{"formula": "RuRh3", "case": "(100)-oriented slab, ≈8 Å thick, Ru → Co substitution at the outermost Ru sites", "xc": "GGA-PBEsol", "theoretical electronic band gap [eV]": 0.0}
{"formula": "Ti2In5", "sg": "P4/mbm, no. 127", "xc": "optPBE-vdW", "density of electronic states g(E) within roughly 0.4 eV on either side of the Fermi level [states/eV per atom]": 0.720}
{"formula": "ordered In0.6Ga0.4Sb(100)", "sg": "I-4m2, no. 119", "case": "4.5 Å thick film", "xc": "MACE-MPA-0 (machine-learned potential)", "surface energy [J/m2]": 0.3}
{"formula": "Sr2SnSb2", "sg": "P4/mbm", "case": "(100) surface, 12.3 Å film", "xc": "GGA-PBEsol", "remark": "doubtful", "work function Φ [eV]": 3.0}
{"formula": "Hf3Zr4TiN8", "sg": "Cm", "case": "neutral N interstitial, 48-atom cell", "xc": "r²SCAN", "largest displacement of a host atom [Å]": 0.769}
{"formula": "Ta6Al7", "sg": "R-3m", "case": "(10-11) surface, 4.4 Å film", "xc": "HSE", "work function Φ [eV]": 4.2}
{"formula": "Pd3Ag5", "sg": "Cmmm, no. 65", "case": "Au at the Ag position (Au_Ag) (site 2 of 3), site fraction 1/20", "xc": "HSE12s", "density of electronic states g(E) within roughly 0.4 eV on either side of the Fermi level [states/eV per atom]": 0.225}
{"formula": "Sc2Pd2Ga(100)", "sg": "Immm, no. 71", "case": "8.5 Å thick film", "xc": "r²SCAN+SOC", "remark": "doubtful: it includes the strain energy of another functional's geometry", "surface energy [J/m2]": 1.5}
{"formula": "brownmillerite barium indium oxide", "case": "S at the O position (S_O) (site 2 of 3), site fraction 1/20", "xc": "HSE", "cell length a [Å]": 16.33, "lattice constant b [Å]": 6.333, "lattice parameter c [Å]": 6.110, "mean distance between the dopant and its 2 nearest neighbours [Å]": 2.428, "relative variation of the volume per atom [%]": 3.526}
{"formula": "Cd5Zn2Se3Te4", "sg": "P1, no. 1", "case": "Li at the Cd position (Li_Cd) (site 5 of 5), site fraction 1/10", "xc": "GGA-PBEsol", "energy of substitution [eV]": -0.2}
{"formula": "SrAl4O7", "sg": "C2/c", "case": "Mn substituting for Al (site 1 of 2), 1 in 8", "xc": "r²SCAN", "energy of substitution [eV]": 3.8}
{"formula": "majindeite (Mg2Mo3O8)", "case": "Fe at the Mg position (Fe_Mg) (4-fold site), site fraction 1/4", "xc": "PBEsol+DMFT", "long-time d-shell moment in the paramagnet (maximum over sites) [Bohr magnetons]": 3.747, "maximum equal-time d-shell moment [Bohr magnetons]": 3.791}
{"formula": "Rh2MnSe6", "sg": "P-1, no. 2", "xc": "GGA-PBEsol", "density of electronic states g(E) within roughly 0.4 eV on either side of the Fermi level [states/eV per atom]": 0.455, "spin polarization P close to the Fermi level [%]": -26.45, "maximum atom-resolved spin moment [Bohr magnetons]": 1.903}
{"formula": "ordered CdS0.875Se0.125", "sg": "R3m, no. 160", "case": "neutral H interstitial (H_i), simulation box of 48 atoms", "xc": "r²SCAN", "largest displacement of a host atom [Å]": 0.411}
{"formula": "GaAl2Sb3(010)", "sg": "Cc, no. 9", "case": "6.5 Å thick film", "xc": "r²SCAN", "electron affinity (EA) [eV]": 4.8}
{"formula": "Ti16Al15Ge", "sg": "I4/mmm, no. 139", "xc": "DFT-LDA", "density of electronic states g(E) within roughly 0.4 eV on either side of the Fermi level [states/eV per atom]": 0.863}